First-principles data

Compound	Symmetry	System	Theory	Result
C2H5N3NaO4PS	P-1	-	r²SCAN+rVV10	S-site Vzz 18.0 ×10²¹ V/m²; η of the EFG at S 0.22; magnitude of the S quadrupole coupling constant 30.2 MHz; maximum sulfur nuclear quadrupole resonance (NQR) frequency 15.2 MHz
La5Ir2AgIn2	P4/mbm, no. 127	193Ir Mössbauer spectrum	r²SCAN	δ(Ir) relative to metallic Ir 2.88 mm/s